DFT results

According to r²SCAN with HSE06 band edges, a Sc-on-Mg substitution (Sc_Mg) in wurtzite-derived Mg2PN3 has an emission linewidth at 300 K for hole capture by the 0 charge state of 0.63 eV.